Computed values

crystal & case & method & remark & result \\
\hline
bare Si(111), with adatoms and rest atoms (2×2) & Cl atom (in Cl3Hf; bonded to Hf; one of 3 alike) of reacted HfCl4 (split into Cl3Hf (on Si) and Cl (on Si)), coverage 0.65 per nm² & r2SCAN+rVV10 & the real surface's full reconstruction is left out; other products may be lower & length of the Cl–Hf bond 2.37 Å; z − z(top heavy atom of the adsorbate-free surface) 1.5 Å \\
bare amorphous Al2O3 & Cl atom (bonded to Hf, and to Al of the surface; one of 2 alike) of intact adsorbed HfCl4, coverage 0.90 per nm² & r2SCAN+rVV10 & one small patch, and a learned potential made the glass; at best metastable, as a reacted form is lower & length of the Cl–Hf bond 2.56 Å; Cl(adsorbate)-Al(surface) bond distance 2.35 Å; z − z(top heavy atom of the adsorbate-free surface) 1.4 Å \\
bare Co(0001) & Cl atom (bonded to Hf, and to 2 Co of the surface; one of 2 alike) of intact adsorbed HfCl4, coverage 1.19 per nm² & r2SCAN+rVV10 & - & length of the Cl–Hf bond 2.50 Å; shortest adsorbate–surface Cl–Co distance 2.57 Å; maximum Cl–Co bond distance to the substrate 2.58 Å; z − z(top heavy atom of the adsorbate-free surface) 2.3 Å \\
OH-terminated α-cristobalite SiO$_2$(101) bearing 4.9 single Si–OH groups per square nanometer & Cl atom (in Cl3H2HfO3Si; bonded to Hf; one of 3 alike) of the adsorbed product of the step Si-O-H* + HfCl4 → Si-O-HfCl3* + HCl (earlier: SiCl4 binds at O-H and loses Cl as HCl, then H2O replaces the grafted group's Cl with OH, releasing HCl (three times)), coverage 0.61 × 10¹⁴ cm⁻² & r2SCAN+rVV10 & the product may have lower forms & length of the Cl–Hf bond 2.38 Å; z − z(top heavy atom of the adsorbate-free surface) 2.6 Å \\